Computed values

When rubidium silver cadmium chloride (Rb3Ag2CdCl9) (P-3m1) is calculated with r2SCAN+rVV10, the shortest Ag–Cl bond length is 2.52 Å, the shortest Cd–Cl bond length is 2.57 Å and the shortest Rb–Cl bond length is 3.59 Å.
When europium indium arsenide (EuIn2As2) (P6_3/mmc) is calculated with r2SCAN+rVV10, the ⟨q_Bader⟩(Eu) is 1.35 e, the ⟨q_Bader⟩(In) is 0.57 e and the ⟨q_Bader⟩(As) is -1.24 e.
When manganese chromium tin oxide (Mn3Cr3Sn2O16) (Cm) is calculated with r2SCAN+U, the opposite-spin valence band edge below the VBM is 1.03 eV and the CBM offset between the two spin channels is 1.55 eV.
We ran DFT-r2SCAN on intermetallic CaLa3Au4 (I4/mmm) and found that its density of states at the Fermi level with spin-orbit coupling is 0.67 per eV per atom.
We ran DFT-r2SCAN on scandium hafnium niobium carbide (ScHfNb2C4) (R3m) and found that its number of 3d electrons per scandium atom in filled states is 1.8, its number of 5d electrons per hafnium atom in filled states is 2.8, its number of 4d electrons per niobium atom in filled states is 3.8, its number of 2p electrons per carbon atom in filled states is 3.3 and its C 2p-band center vs. EF (occupied states) is -3.28 eV.
We ran r2SCAN+rVV10 on 6R-PbI2 and found that its ⟨q_Bader⟩(Pb) is 1.00 e and its ⟨q_Bader⟩(I) is -0.50 e.
We ran r2SCAN+rVV10 on AuSnSe4 (C2/m) and found that its R(450 nm) is 50 %, its R(550 nm) is 56 %, its R(633 nm) is 59 % and its R(650 nm) is 59 %.
When RbPbTaS4 (P21/m) is calculated with r2SCAN+rVV10, the shortest Ta–S bond length is 2.27 Å, the shortest Pb–S bond length is 2.92 Å and the shortest Rb–S bond length is 3.31 Å.
We ran DFT-r2SCAN on intermetallic V5Al2 (C2/m) (remark: metallic, and in good metals electrons carry most of the heat) and found that its Pugh's ratio B/G is 1.74, its longitudinal wave velocity is 6.73 km/s, its transverse speed of sound is 3.84 km/s, its average acoustic velocity is 4.26 km/s, its Debye temperature (ΘD) is 525 K and its minimal lattice thermal conductivity (k_min) is 1.4 W/m·K.
We ran DFT-r2SCAN on barium niobium fluoride (Ba2NbF8) (Cm) and found that its molecular-field ordering temperature is 40 K, its Curie-Weiss temperature θCW is -40 K, its magnon energy bandwidth is 21 meV and its largest spin-wave velocity is 13 km/s.
We ran r2SCAN shifted to the HSE06 gap on lanthanum iridium fluoride (LaIrF7) (P2_1/c) and found that its long-wavelength refractive index is 1.62, its electronic contribution to the dielectric constant is 2.61, its 589 nm refractive index is 1.72, its zero-frequency electronic birefringence Δn(0) is 0.045, its 589 nm birefringence is 0.196 and its E_onset (direct absorption, α = 1/μm) is 2.25 eV.
When rubidium manganese titanium sulfide (Rb2MnTiS4) (Fddd) is calculated with r2SCAN+rVV10, the CBM effective mass is 2.70 m_0.
When FeCa5Si6O18 (P-1) is calculated with r2SCAN+U, the 24 component of the elastic stiffness tensor in Voigt notation is 15.6 GPa, the 25 component of the elastic stiffness tensor in Voigt notation is -4.1 GPa, the 26 component of the elastic stiffness tensor in Voigt notation is 0.6 GPa, the 34 component of the elastic stiffness tensor in Voigt notation is -7.4 GPa, the 35 component of the elastic stiffness tensor in Voigt notation is -3.3 GPa and the 36 component of the elastic stiffness tensor in Voigt notation is -0.7 GPa.
When Na2LuC2O6F (C2/c) is calculated with DFT-r2SCAN, the me*[010] is 2.1 m_0, the conduction-band effective mass along c is 2.8 m_0 and the conduction-band effective mass along the bc-plane normal is 48 m_0.
When C3H8MnN2O6 (Pna2_1) is calculated with r2SCAN+U+rVV10 shifted to the HSE06 gap, the long-wavelength refractive index is 1.55, the electronic contribution to the dielectric constant is 2.40, the 589 nm refractive index is 1.56, the zero-frequency electronic birefringence Δn(0) is 0.024, the 589 nm birefringence is 0.025 and the νd is 54.
We ran r2SCAN shifted to the HSE06 gap on LiAlSeS (Cc) and found that its n at 589 nm along the indicatrix axis 17° from the crystallographic c axis is 2.15, its refractive index n along [010] at λ = 589 nm is 2.17 and its RI at 589 nm (vibration direction 54° from a) is 2.19.
When MgTiIn2 (P4/mmm) is calculated with DFT-r2SCAN, the product of resistivity and electron mean free path along the least favourable axis is 24.0 ×10⁻¹⁶ Ω m².
We ran DFT-r2SCAN on indium tin sulfide (InSn4S5) (I4/m) and found that its indium 5s density of states at the Fermi energy per eV per indium atom is 0.53, its indium 5p density of states at the Fermi energy per eV per indium atom is 0.080, its tin 5s density of states at the Fermi energy per eV per tin atom is 0.023, its tin 5p density of states at the Fermi energy per eV per tin atom is 0.080 and its sulfur 3p density of states at the Fermi energy per eV per sulfur atom is 0.10.
When K3Li2IO6 (C2/m) is calculated with DFT-r2SCAN, the lithium electric field gradient (Vzz) is 0.32 ×10²¹ V/m², the asymmetry parameter of the electric field gradient at Li is 0.98, the absolute value of the nuclear quadrupole coupling constant of lithium is 0.307 MHz, the highest nuclear quadrupole resonance frequency of lithium is 0.176 MHz, the iodine electric field gradient (Vzz) is 2.30 ×10²¹ V/m² and the asymmetry parameter of the electric field gradient at I is 0.01.
When MoMnIrGe (F-43m) is calculated with DFT-r2SCAN, the magnetic polarization J is 0.43 T and the Fermi-level spin polarization is 82 %.
We ran DFT-r2SCAN on intermetallic LaMg2Au2Zn2 (R-3m) and found that its R(450 nm) is 48 %, its R(550 nm) is 52 %, its R(633 nm) is 58 % and its R(650 nm) is 59 %.
We ran r2SCAN+U shifted to the HSE06 gap on nickel gallium chromium oxide (NiGaCrO4) (Imma) and found that its refractive index na at 589 nm is 2.04, its refractive index n along [010] at λ = 589 nm is 2.07 and its refractive index for 589 nm light polarised parallel to the c-axis is 2.08.
When SrPd4Sn12 (Im-3) is calculated with DFT-r2SCAN, the optical dielectric constant (real part, 633 nm) is -7.3 and the Im(ε) at 633 nm is 26.
We ran DFT-r2SCAN on intermetallic Zr5Zn3 (Cmmm) and found that its number of 4d electrons per zirconium atom in filled states is 3.4, its Zr 4d-band center vs. EF (occupied states) is -1.42 eV, its number of 3d electrons per zinc atom in filled states is 9.9 and its Zn 3d-band center vs. EF (occupied states) is -7.08 eV.
We ran r2SCAN+rVV10 on CdTl2GeS4 (I-42m) and found that its CBM effective mass is 0.48 m_0.
We ran DFT-r2SCAN on CrLaOSe2 (C2/m) and found that its 46 component of the elastic stiffness tensor in Voigt notation is 2.8 GPa.
We ran DFT-r2SCAN on Sr2Ni4ZnSb3 (P-4m2) and found that its position of the reflectivity dip is 410 nm and its reflectivity at the dip is 29 %.
When SrLaB2O6 (C2/c) is calculated with DFT-r2SCAN, the number of 2p electrons per oxygen atom in filled states is 4.9 and the O 2p-band center vs. EF (occupied states) is -2.50 eV.
We ran r2SCAN+U on lithium iron oxide (Li2FeO3) (C2/m) and found that its iron electric field gradient (Vzz) is 2.19 ×10²¹ V/m² and its asymmetry parameter of the electric field gradient at Fe is 0.38.
We ran r2SCAN+rVV10 on intermetallic Ba2PdGa (R3m) and found that its width of the energy range where the principal components of Re ε differ in sign is 0.00 eV and its average interband ε₂ between 800 and 2500 nm is 27.
When intermetallic V2Co3Ru (Cmmm) is calculated with DFT-r2SCAN, the ΔHf is -0.08 eV per atom.
When Ba2B6O13H4 (P2_1) is calculated with DFT-r2SCAN, the ⟨q_Bader⟩(Ba) is 1.69 e, the ⟨q_Bader⟩(H) is 0.61 e, the ⟨q_Bader⟩(B) is 2.43 e and the ⟨q_Bader⟩(O) is -1.57 e.